Computed values

[DFT (PBEsol)] BiSbSeTe₂ (P1, No. 1), neutral antimony-on-bismuth antisite (Sb_Bi) (next to 2 Se and 4 Te), relative to the pure elements, supercell of 30 atoms: E_form = 0.25 eV
[LDA (VWN)] Cu₃Sn intermetallic (P6₃/mmc, No. 194), (0001) surface plane, slab thickness = 8.6 Å (remark: doubtful: it includes the strain energy of another functional's geometry): surface energy σ = 1.36 J/m^2
[r2SCAN meta-GGA] Ge₅Si₃ (P3m1, No. 156), germanium-site arsenic (As_Ge) (site 2 of 5), 1 out of 20: lattice parameter a = 3.945 Å, c lattice constant = 12.89 Å, ⟨d⟩ from the doped site to its 4 NNs = 2.470 Å, ΔV_atom/V_atom = 0.379 %
[r2SCAN+D3(BJ)] SnSiGe₂S₄Se₄ (Pm, No. 6), neutral tin-on-sulfur antisite (Sn_S) (next to 2 Ge and 1 Si), relative to the pure elements, supercell of 24 atoms: E_form = 0.82 eV
[HSE06 hybrid DFT] In₄AlSb₅ (indium aluminum antimonide) (Cm, No. 8), neutral indium vacancy defect (v_In) (site 1 of 4), supercell of 30 atoms (remark: doubtful: the step to a band edge, which was taken from another method's bands, may not hold here): computed E_gap (HOMO-LUMO) = 0.000 eV
[rev-vdW-DF2] Si₃H (P3̄m1, No. 164), 2D sheet, 2-layer: ionization energy = 4.83 eV
[EAM (force field)] Cu₅Al intermetallic (C2/m, No. 12) (remark: without LO-TO splitting): highest optical phonon frequency at Γ = 302 1/cm
[DFT (PBEsol)] GaP (gallium phosphide), film, in (110) orientation,, t ≈ 12 Å, outermost P atoms replaced with As: ionization energy = 5.10 eV
[DFT (PBE)] Al₂CS (R3m, No. 160): cell volume per atom = 15.7 Å^3/atom
[r2SCAN meta-GGA] fcc Mg, substitutional gallium (Ga_Mg), 1 out of 27: DOS within ~0.4 eV of EF = 0.407 states/eV per atom
[r2SCAN meta-GGA] GeSi3 (R3m), (11-20) surface, 7.8 Å film, hydrogen-capped: ionization energy = 4.83 eV
[r2SCAN+rVV10] Ge6Si (C2/m), (100) surface, 16.3 Å film, hydrogen-capped: computed bandgap = 0.81 eV
[MACE-MPA-0 (machine-learned potential)] InGa3Sb4 (P-4m2), neutral Sb-on-Ga antisite (site 1 of 2), 32-atom cell, from the pure elements: E_form = 1.04 eV
[PET-MAD-S 1.6 (machine-learned potential)] W₂MoSi₆ (tungsten molybdenum silicide) (C222, No. 21): min. optical phonon freq. at Γ (imag. as negative) = 150.3 1/cm
[RPBE] KMgAs (potassium magnesium arsenide) (P4/nmm, No. 129), (100) surface plane, slab thickness = 9.2 Å: computed direct band gap = 1.140 eV
[EAM (force field)] AuAg intermetallic (R3̄m, No. 166), (101̄1) surface plane, slab thickness = 10.1 Å: surface energy σ = 1.05 J/m^2